| Formula | Space group | Functional | Remark | Result | observed |
|---|---|---|---|---|---|
| BaMo₆S₈ | No. 148 | r²SCAN | - | electrons per atom (filled shells, Ba 5p) 6.0; band centre from the Fermi level (filled shells, Ba 5p) -13.06 eV; electrons per atom (filled shells, Mo 4d) 5.1; band centre from the Fermi level (filled shells, Mo 4d) -2.63 eV; electrons per atom (filled shells, S 3p) 4.6; band centre from the Fermi level (filled shells, S 3p) -3.69 eV | - |
| VRh₃Ga₂ | No. 123 | r²SCAN | metallic, and in good metals electrons carry most of the heat | bulk over shear modulus 2.23; longitudinal sound speed 5.83 km/s; transverse sound speed 3.09 km/s; mean sound speed 3.45 km/s; Debye temperature 430 K; minimum lattice thermal conductivity 1.2 W/(m K) | - |
| La4Ni3Pt | Pmm2 | r²SCAN | - | unscreened plasma energy of free electrons 4.43 eV; least unscreened plasma energy over polarisations 3.42 eV; lowest plasmon 11.67 eV; plasmonic quality −ε1/ε2 at 633 nm 0.11; sunlight absorbed by an opaque piece 41 %; daylight through a 10 nm film 23 % | - |
| GaZrS | No. 129 | r²SCAN | - | plasma frequency 4.57 eV; rms Fermi velocity 5.72 ×10⁵ m/s; resistivity times mean free path 17.7 ×10⁻¹⁶ Ω m²; lowest plasma frequency 1.20 eV; highest plasma frequency 5.53 eV; resistivity times mean free path along best axis 12.3 ×10⁻¹⁶ Ω m² | - |
| MgICl | No. 12 | r2SCAN+rVV10 | - | electron mass within layers 0.44 m_e; electron density of states mass 0.83 m_e; effective density of conduction states at 300 K 1.9e+19 per cm³; distance to the next conduction band 0.26 eV; hole mass 0.85 m_e; hole mass within layers 0.58 m_e | - |
| Ca₂Co₂Ge₂N | No. 12 | r²SCAN | - | log moment slope with log volume 2.24; hydrostatic bulk modulus 82.0 GPa | - |
| PbFe₃O(PO₄)₃ | No. 11 | r2SCAN+U | - | elastic constant (C46) -2.8 GPa | - |
| PtS₂ | No. 62 | r²SCAN | - | shear modulus 44.5 GPa; Young's modulus 114 GPa; Poisson ratio 0.28; density 7.69 g/cm³; hydrostatic bulk modulus 83.7 GPa; universal anisotropy index 0.67 | PtS2 (P-3m1): density 7.85 g/cm³ (300 K) |
| Ca2ScRh4Sb3 | P-4m2 | r²SCAN | - | states at Fermi level with spin-orbit coupling 0.53 per eV per atom | - |
| CaAu₄Si | No. 63 | r²SCAN | - | reflectance (450 nm) 52 %; reflectance (550 nm) 66 %; reflectance (633 nm) 69 %; reflectance (650 nm) 70 % | - |
| EuGaAl₃ | No. 107 | r²SCAN | - | unscreened plasma energy of free electrons 3.66 eV; least unscreened plasma energy over polarisations 2.86 eV; lowest plasmon 13.61 eV; sunlight absorbed by an opaque piece 41 %; daylight through a 10 nm film 16 %; width of hyperbolic range 0.00 eV | - |
| CaLaSi₄ | No. 119 | r²SCAN | metallic, and in good metals electrons carry most of the heat | electronic thermal conductivity by Wiedemann Franz at 300 K 26 W/(m K); bulk over shear modulus 1.57; longitudinal sound speed 6.00 km/s; transverse sound speed 3.52 km/s; mean sound speed 3.90 km/s; Debye temperature 419 K; minimum lattice thermal conductivity 0.94 W/(m K) | - |
| SrCaY4S8 | R3m | r2SCAN+rVV10 | - | field gradient Vzz (Sr) -2.42 ×10²¹ V/m²; field gradient's asymmetry (Sr) 0.00; quadrupole coupling size (Sr) 17.8 MHz; highest NQR line (Sr) 2.97 MHz; field gradient Vzz (Ca) -0.34 ×10²¹ V/m²; field gradient's asymmetry (Ca) 0.00 | - |
| LaBiO4 | C2/c | r2SCAN + SOC | - | valence spin splitting 0.00 meV; valence spin splitting coefficient α 0.00 eV Å; conduction spin splitting 0.00 meV; conduction spin splitting coefficient α 0.00 eV Å | - |
| CaMgAu | No. 189 | r²SCAN | - | absorption of a small sphere in water (400 to 700 nm) 29 μm²/μm³; absorption of a small sphere in water (700 to 1350 nm) 4.6 μm²/μm³ | - |
| Ag₂ZnSiSe₄ | No. 82 | r²SCAN | - | r2SCAN gap without the coupling 1.40 eV | - |